Calculated properties

With DFT (r2SCAN), we obtain for a pair made of scandium on the magnesium site and an oxygen monovacancy (Sc_Mg–V_O) in MgO (charge +1) an average partial charge from Bader analysis of 4 oxygen atoms 2.3 Å away from the defect center of -1.61 e, an average partial charge from Bader analysis of 4 magnesium atoms 2.4 Å away from the defect center of 1.63 e, a mean Bader charge on the 4 O atoms in the lower-valued of 2 groups at 3.2 Å from the defect centre of -1.68 e, a Bader charge of one O atom 3.2 Å from the defect center (higher value of the 2 types at that distance) of -1.60 e, an average partial charge from Bader analysis of 4 magnesium atoms 3.2 Å away from the defect center of 1.66 e and a Bader charge on a single O atom at 3.8 Å from the defect centre of -1.68 e.

With DFT (r2SCAN), we obtain for Si solute at the Σ19(331)[11̄0] STGB in fcc Cu (0.9 solute atoms per nm²) (remark: this method missed its lab check) a segregation energy at the most favorable segregation site, referenced to the lowest-energy bulk Cu site (negative means segregation is favorable) of -0.21 eV.

With harmonic transition-state theory on RPBE//rev-vdW-DF2, we obtain for the reaction MoO2Br2* → MoOBr2* + O* on Mo(110) precovered with 14.3 Al per nm² (1.12 nm² cell) (remark: the barrier may be far too high, as the top wasn't joined to the reactant; no saddle, as the path falls straight to the products; may be too fast, as any rise to the separated fragments isn't counted) a log10 of the reaction probability per incident gas molecule at 300 °C of 0.0.

With DD-r²SCAN, we obtain for a pair made of scandium on the hafnium site and the copper interstitial (Sc_Hf–Cuᵢ) in m-HfO₂ (net spin 0 μB at charge +2 and 1 μB at charge +1) a (+2/+1) thermodynamic transition level above the valence band edge of 1.19 eV and a (+2/+1) thermodynamic transition level below the conduction band edge of 5.39 eV.

Calculations on monoclinic (P21/c) ZrO₂ with Sc on 6.25% of cation sites and Cl on 3.12% of anion sites (stress-free, one quasi-random Zr30Sc2O62Cl2 cell) with DFT-LDA (remark: not checked against measurements) yield an E − E_Pca2_1 of -46.9 meV per formula unit.

Calculations on a free-standing 0.67 nm thick (100) film of NbP [I41md] (4 atomic layers, with 2.6 O atoms/nm² adsorbed in an ordered layer on the top face, 300 K, current along [010]) with DFT (r2SCAN) (remark: not checked against measurements; magnetic here, unlike the bulk, perhaps spuriously; functionals differ widely on its moments) yield a ballistic conductance per width G/W at -0.2 eV relative to the Fermi level of 2.91 G₀/nm, a ballistic conductance per width G/W at -0.1 eV relative to the Fermi level of 2.22 G₀/nm, a ballistic conductance per width G/W at +0.1 eV relative to the Fermi level of 2.43 G₀/nm and a ballistic conductance per width G/W at +0.2 eV relative to the Fermi level of 2.90 G₀/nm.

With r²SCAN-D4/SMD//B3LYP-D4, we obtain for the solution-phase reaction SiF₂(OH)(CH₃) + H₂O₂ → SiF₂(OH)(OCH₃) + H₂O (solvent: water) (undissociated molecules at 1 mol/L in pure water, no explicit solvent) (remark: checked against only a few measurements) a G(products) − G(reactants) at 25 °C of -312.2 kJ/mol.

With B3LYP-D4/C-PCM with no outer waters, we obtain for the aqueous [Mn(C₂H₇O₇P₂)(H₂O)₄]⁺ ion (octahedral, sextet, ligand bound by 2 phosphoryl O, protonated at alcohol O and phosphoryl O ×3; ligand, in any protonation state: 1-hydroxyethane-1,1-diphosphonate) a shortest bond length from Mn to the ligand's phosphoryl O of 2.140 Å, a longest ligand Mn–O(phosphoryl) bond distance of 2.198 Å and a r(Mn–O_water) of 2.224 Å.

With a mean-field microkinetic model on r²SCAN+rVV10//rev-vdW-DF2 (worse than guessing on published processes), we obtain for MoSi₂ thermal ALD using MoCl₅ as the first precursor and SiH₄ as the second, on the Mo/Si-terminated tetragonal MoSi₂(110) substrate (doses: 10 Pa for 2 s then 100 Pa for 10 s, with 5 s purges) (remark: this model missed its lab check; some by-products' volatility is assumed; no growth of MoSi2; that may be false, as this functional puts deposition too far uphill; the amount may depend on the film's assumed reach) a net growth per cycle (GPC) of Mo at 100 °C of 0.00 atoms/nm², a net growth per cycle (GPC) of Si at 100 °C of 0.00 atoms/nm², a net growth per cycle (GPC) of Mo at 200 °C of 0.00 atoms/nm², a net growth per cycle (GPC) of Si at 200 °C of 0.00 atoms/nm², a net growth per cycle (GPC) of Mo at 300 °C of 0.00 atoms/nm² and a net growth per cycle (GPC) of Si at 300 °C of 0.00 atoms/nm².

With r²SCAN with a full core hole, we obtain for an O atom (neighbours Ga at 1.86 Å (which has 4 O), Ga at 1.88 Å (5 O), In at 2.22 Å (6 O)) in a-InGaZnO₄ model prepared by cooling at 270 K/ps (defect-free, quenched sample 7, 1 eV broadening, energy scale calibrated to ZnO's measured peak) (remark: such values missed their lab check; a learned potential made the glass) an O K-edge absorption threshold (taken at a cross-section of 0.25 Mb) of 532.49 eV, a centre of gravity of the oxygen K-edge X-ray absorption spectrum over 528–548 eV of 538.54 eV, an O K-edge XAS peak position (1st of 3 peaks) of 534.5 eV, an energy of the 2nd of 3 peaks in the O K-edge XANES of 539.3 eV and an energy position of peak 3 of 3 in the O K-edge absorption spectrum of 546.1 eV.

Calculations on gaseous VOBr2 (name: dibromooxovanadium) with binary-encounter-Bethe (BEB) theory on G0W0 levels//ωB97X-D3(BJ) (remark: not checked against measurements) yield a total electron impact ionisation cross-section at 100 eV of 12.4 Å², a total electron impact ionisation cross-section at 200 eV of 9.85 Å², a total electron impact ionisation cross-section at 500 eV of 5.82 Å² and a total electron impact ionisation cross-section at 1000 eV of 3.54 Å².

With HISS, we obtain for a vacancy on the Si site near the Al₂O₃-on-4H-SiC(0001) interface (0.8 Å into the 4H-SiC from interface 1, the Si face, (0001), of 4H-SiC against Al2O3, at a site bonded to 3 C + 1 O) (remark: one site in one model; the defect moves or rebonds away from this site; a broken-symmetry spin state; the same calculation in HSE06 missed its lab check) an effective correlation energy U_eff at charge state +1 of 0.40 eV.

Calculations on sulfur on the antimony site (S_Sb) in ordered AlSb₀.₁₂₅As₀.₈₇₅ [#216] (an ordered alloy) with DFT (r2SCAN) yield a Bader charge of the S atom in charge state +1 of -1.68 e.

With PBEsol on HSE06 geometries, we obtain for a pair made of sulfur on the oxygen site and tin on the silicon site (S_O–Sn_Si) in α-quartz SiO₂ (charge +3, spin 1/2, about C1 symmetry, nucleus: S with 2 O at 1.55 Å, part of the defect and with the most spin) (remark: the sign means little, as η is near 1) a quadrupole coupling constant (QCC) eQV_zz/h for sulfur-33 of -30.9 MHz.

With DFT (PBEsol), we obtain for Sr-doped monoclinic ZrO₂ (P21/c) with 3.12% of cation sites doped, charge-compensating O vacancies on 1.56% of O sites and uncompensated O vacancies on a further 1.56% (stress-free, one quasi-random Zr31SrO62 cell) (remark: not checked against measurements) a mean strain-clamped static permittivity, electronic plus ionic of 20.9, an orientationally averaged ε∞ of 5.56, a lowest eigenvalue of the clamped static dielectric tensor of 17.1, an intermediate principal low-frequency dielectric constant at constant strain, ionic plus electronic of 21.9 and a largest principal static dielectric constant at fixed strain of 23.7.

Calculations on a C atom (bonded to N and 2 C; C-N 1.37 Å, C-C 1.40 to 1.41 Å) of intact adsorbed benzotriazole on hydroxylated monoclinic ZrO2(-111), with 4.5 bridging OH per nm² (coverage 0.75 per nm²) with r²SCAN ΔSCF on r²SCAN+rVV10 geometries (remark: its lab check passed, but had no case like this; at best metastable, as a reacted form is lower; a bond of the surface opens) yield a binding energy Eb of the carbon 1s level with respect to the vacuum level of the surface without adsorbates (calibrated to one measured line) of 290.55 eV.